Simulation summary

Q: What does HSE06 ΔSCF on r2SCAN+rVV10 geometries give for a surface As atom (bonded to 3 Ga, and to Si of the adsorbate; 0.4 Å below the adsorbate-free surface's top heavy atom) beside reacted SiH2Cl2 (split into ClH2Si (on As) and Cl (on Ga)) on bare GaAs (110) substrate (adsorbed at an areal density of 0.74/nm²) (remark: its lab check passed, but had no case like this; its calibration, in a metal, may not carry over; other products may be lower)?
A: The As 3d5/2 core-electron binding energy (CEBE) from the adsorbate-free substrate's vacuum level on a scale anchored to one measured line is 46.27 eV.

Task: estimate the r2SCAN ΔSCF on r2SCAN+rVV10 geometries result for an As atom (bonded to 3 Co of the surface) of reacted AsH3 (split into As (on Co) and 3 × H (on Co)) on bare Co(0001) (coverage 1.19 per nm²) (remark: its lab check passed, but had no case like this; its calibration, in a metal, may not carry over; other products may be lower).
Answer: As 3d5/2 core-electron binding energy (CEBE) from EF on a scale anchored to one measured line 39.98 eV